{"formula": "reaction Ti(N(CH3)2)2Cl2* → Ti(N(CH3)2)2Cl* + Cl* on Al-terminated γ-TiAl(110) precovered with 7.3 CH3 per nm²", "case": "cell cross-section 1.37 nm^2", "xc": "RPBE//rev-vdW-DF2", "remark": "the barrier may be far too high, as the path may not begin at the reactant's lowest pose; the surface itself rearranges; counts from the reactant's rearranged layer; any barrier to entering the layer is left out", "E_TS relative to the gas-phase reactant [eV]": 1.91}
{"formula": "the reaction CH3CH(CH3)OH* → CH3CH(CH3)O* + H* on Ir(111) precovered with 3.1 acac per nm²", "case": "1.61 nm² cell, acac: acetylacetonate", "xc": "RPBE//rev-vdW-DF2", "remark": "the layer has a lower arrangement that the search missed; the search may have missed a lower arrangement of the layer", "E_TS relative to the gas-phase reactant [eV]": 2.54}
{"formula": "the reaction HCN* → CH* + N* on Si-terminated NbSi2(10-12) precovered with 3.9 Cl per nm²", "case": "1.53 nm² cell", "xc": "rev-vdW-DF2", "remark": "this method missed its lab check on clean surfaces' barriers; the barrier may be far too high, as the path may not begin at the reactant's lowest pose; any barrier to entering the layer is left out", "E_TS relative to the gas-phase reactant [eV]": -0.95}
{"formula": "HI* → H* + I* on CO-precovered Ru(0001) (9.8 CO/nm²)", "case": "cell cross-section 1.02 nm^2", "xc": "optB88-vdW//rev-vdW-DF2", "remark": "the same calculation in rev-vdW-DF2 missed its lab check on clean surfaces' barriers; any barrier to entering the layer is left out; the saddle is mainly another motion than the bond's breaking", "E_TS relative to the gas-phase reactant [eV]": -0.53}
{"formula": "SiH₃CH₃* → SiH₂CH₃* + H* on Si-terminated tetragonal MoSi₂(112) with 16.9 preadsorbed Si atoms/nm²", "case": "cell cross-section 1.24 nm^2", "xc": "RPBE//rev-vdW-DF2", "remark": "the layer has a lower arrangement that the search missed; the surface itself rearranges; counts from the reactant's rearranged layer", "E_TS relative to the gas-phase reactant [eV]": 0.67, "transition-state energy relative to that on the clean surface, both referenced to the gas phase [eV]": 0.03}
{"formula": "the reaction Ru(tmm)(CO)3* → Ru(CO)3* + tmm* on Al-terminated RuAl(100) precovered with 14.9 Al per nm²", "case": "1.61 nm² cell, tmm: trimethylenemethane", "xc": "optB88-vdW//rev-vdW-DF2", "remark": "the same calculation in rev-vdW-DF2 missed its lab check on clean surfaces' barriers; the barrier may be far too high, as the path may not begin at the reactant's lowest pose; the surface itself rearranges; the layer is metastable; the path may rise further; only an estimate, as no saddle converged", "E_TS relative to the gas-phase reactant [eV]": -1.80}
{"formula": "reaction Ni(tmeda)Cl2* → NiCl2* + tmeda* on Ni/Si-terminated NiSi(111) precovered with 5.2 Cl per nm²", "case": "1.54 nm² cell, tmeda: tetramethylethylenediamine", "xc": "rev-vdW-DF2", "remark": "this method missed its lab check on clean surfaces' barriers; the layer rearranges into a higher form than its reference, and a lower one may exist; the search may have missed a lower arrangement of the layer; the path may rise further; any barrier to entering the layer is left out; only an estimate, as no saddle converged", "E_TS relative to the gas-phase reactant [eV]": -1.07}
{"formula": "dissociation of adsorbed Al(CH₃)₂Cl into adsorbed Al(CH₃)₂ and Cl on Al/Sc-terminated Al₃Sc(111) with 5.2 preadsorbed I atoms per nm²", "case": "cell cross-section 1.16 nm^2", "xc": "rev-vdW-DF2", "remark": "this method missed its lab check on clean surfaces' barriers; the saddle has no imaginary mode on a rigid slab; any barrier to entering the layer is left out", "E_TS relative to the gas-phase reactant [eV]": -0.47}
{"formula": "reaction MoH2(EtCp)2* → MoH2(cyclo[C(CHCH3)CHCHCHCH])(EtCp)* + H* on Mo(110) precovered with 9.1 NH per nm²", "case": "cell cross-section 1.75 nm^2", "xc": "optB88-vdW//rev-vdW-DF2", "remark": "the same calculation in rev-vdW-DF2 missed its lab check on clean surfaces' barriers; the layer has a lower arrangement that the search missed; the layer rearranges into a higher form than its reference, and a lower one may exist", "E_TS relative to the gas-phase reactant [eV]": -1.69, "transition-state energy relative to that on the clean surface, both referenced to the gas phase [eV]": 2.55}
{"formula": "the reaction Ni(CH2CHCH2)(Cp)* → Ni(CH2CHCH2)* + (Cp)* on Ni-terminated δ-Ni2Si(100) (axes b < a < c) precovered with 22.9 Ni per nm²", "case": "1.05 nm² cell", "xc": "RPBE//rev-vdW-DF2", "remark": "the program warned about an electronic state", "E_TS relative to the gas-phase reactant [eV]": -1.43}
{"formula": "elementary step RhCl₃* → RhCl₂* + Cl* on the I-precovered (8.2 per nm²) Si-terminated RhSi(011) surface of MnP type, axes b < a < c", "case": "cell cross-section 1.58 nm^2", "xc": "r²SCAN+rVV10//rev-vdW-DF2", "remark": "the same calculation in rev-vdW-DF2 missed its lab check on clean surfaces' barriers; the saddle has no imaginary mode on a rigid slab", "E_TS relative to the gas-phase reactant [eV]": -1.82, "transition-state energy relative to that on the clean surface, both referenced to the gas phase [eV]": 2.69}
{"formula": "RuO₄* → RuO₃* + O* on CsCl-type RuSi(110), Ru/Si termination, 16.5 Ru per nm² precoverage", "case": "cell cross-section 0.97 nm^2", "xc": "r²SCAN+rVV10//rev-vdW-DF2", "remark": "the same calculation in rev-vdW-DF2 missed its lab check on clean surfaces' barriers; the surface itself rearranges; the program warned about an electronic state", "E_TS relative to the gas-phase reactant [eV]": -7.67, "transition-state energy relative to that on the clean surface, both referenced to the gas phase [eV]": -3.12}
{"formula": "reaction HF* → F* + H* on Si-terminated IrSi(011) (axes b < a < c) precovered with 10.2 F per nm²", "case": "cell cross-section 1.57 nm^2", "xc": "optB88-vdW//rev-vdW-DF2", "remark": "the same calculation in rev-vdW-DF2 missed its lab check on clean surfaces' barriers; the layer has a lower arrangement that the search missed; the surface itself rearranges; counts from the reactant's rearranged layer; the search may have missed a lower arrangement of the layer; may include a further rebuilding of the surface", "E_TS relative to the gas-phase reactant [eV]": 0.55, "transition-state energy relative to that on the clean surface, both referenced to the gas phase [eV]": 0.66}
{"formula": "the reaction Rh(CH2CHCH2)3* → Rh(CH2CHCH2)2* + CH2CHCH2* on Rh(111) precovered with 1.9 CH2CHCH2 per nm²", "case": "1.57 nm² cell", "xc": "rev-vdW-DF2", "remark": "this method missed its lab check on clean surfaces' barriers; the barrier may be far too high, as the path may not begin at the reactant's lowest pose; any barrier to entering the layer is left out; DFT didn't follow the whole path", "E_TS relative to the gas-phase reactant [eV]": -0.81}
{"formula": "Co(CH₂CHCH₂)(CO)₃* → Co(CO)₃* + CH₂CHCH₂* over CoSi(100) terminated by Co and Si, N(CH₃)₂ precoverage 2.6 nm⁻²", "case": "cell cross-section 1.56 nm^2", "xc": "rev-vdW-DF2", "remark": "this method missed its lab check on clean surfaces' barriers; the path may rise further; only an estimate, as no saddle converged; further bonds break past the saddle", "E_TS relative to the gas-phase reactant [eV]": -1.01}
{"formula": "the reaction TaH3Cp2* → TaH3(Cp)* + (Cp)* on N-terminated ε-TaN(10-11)", "xc": "optB88-vdW//rev-vdW-DF2", "remark": "the same calculation in rev-vdW-DF2 missed its lab check; it probably has a faster way to split", "E_TS relative to the gas-phase reactant [eV]": -3.07}
{"formula": "the reaction AlCl3* → AlCl2* + Cl* on Al/Ni-terminated NiAl(110) precovered with 3.0 Me-amd per nm²", "case": "1.64 nm² cell, Me-amd: N,N'-dimethylacetamidinate", "xc": "r²SCAN+rVV10//rev-vdW-DF2", "remark": "the same calculation in rev-vdW-DF2 missed its lab check on clean surfaces' barriers; any barrier to entering the layer is left out", "E_TS relative to the gas-phase reactant [eV]": -1.22}
{"formula": "reaction Cu(hfac)(cod)* → Cu(cyclo[CCH2CH2CHCHCH2CH2CH])(hfac)* + H* on Al-terminated θ-CuAl2(001)", "case": "cod: 1,5-cyclooctadiene, hfac: hexafluoroacetylacetonate", "xc": "rev-vdW-DF2", "remark": "this method missed its lab check; a lower path, on which other bonds change too, may exist; it probably has a faster way to split", "E_TS relative to the gas-phase reactant [eV]": -1.66}
{"formula": "splitting of surface-bound Al(CH₃)₂Cl into surface-bound Al(CH₃)₂ and Cl on the Al/Ir-terminated (110) face of IrAl already carrying 3.9 adsorbed aluminum atoms per square nanometer", "case": "cell cross-section 1.02 nm^2", "xc": "rev-vdW-DF2", "remark": "this method missed its lab check on clean surfaces' barriers", "E_TS relative to the gas-phase reactant [eV]": -1.36}
{"formula": "elementary reaction Ti(CH₃)Cl₃* → Ti(CH₂)Cl₃* + H* on the Si-terminated (111) surface of C54-phase TiSi₂ at a preadsorbed Ti coverage of 17.6 nm⁻²", "case": "cell cross-section 1.36 nm^2", "xc": "rev-vdW-DF2", "remark": "this method missed its lab check on clean surfaces' barriers; the program warned about an electronic state", "E_TS relative to the gas-phase reactant [eV]": -5.13}
{"formula": "the reaction SiH3N(CH3)2* → SiH2N(CH3)2* + H* on Si-terminated tetragonal WSi2(112) precovered with 9.6 CO per nm²", "case": "1.24 nm² cell", "xc": "optB88-vdW//rev-vdW-DF2", "remark": "the same calculation in rev-vdW-DF2 missed its lab check on clean surfaces' barriers; the layer has a lower arrangement that the search missed; the barrier may be far too high, as the path may not begin at the reactant's lowest pose; the saddle has no imaginary mode on a rigid slab; the surface itself rearranges; counts from the reactant's rearranged layer; the search may have missed a lower arrangement of the layer; may include a further rebuilding of the surface; the layer is metastable; any barrier to entering the layer is left out", "E_TS relative to the gas-phase reactant [eV]": 0.08}
{"formula": "SiHCl₃(a) → SiCl₃(a) + H(a) on Si-terminated Mo₃Si(110) predosed to a coverage of 8.9 C atoms/nm²", "case": "cell cross-section 1.35 nm^2", "xc": "r²SCAN+rVV10//rev-vdW-DF2", "remark": "the same calculation in rev-vdW-DF2 missed its lab check on clean surfaces' barriers; the surface itself rearranges; may include a further rebuilding of the surface; any barrier to entering the layer is left out", "E_TS relative to the gas-phase reactant [eV]": 0.17}
{"formula": "the reaction Ti(N(CH3)2)2Cl2* → Ti(CH3NCH2)(N(CH3)2)Cl2* + H* on Al-terminated Al3Ti(110) precovered with 5.0 C2H5 per nm²", "case": "1.4 nm² cell", "xc": "RPBE//rev-vdW-DF2", "remark": "the barrier may be too high, as the path starts above the reactants' lowest state; the program warned about an electronic state; the layer rearranges into a higher form than its reference, and a lower one may exist", "E_TS relative to the gas-phase reactant [eV]": 3.05}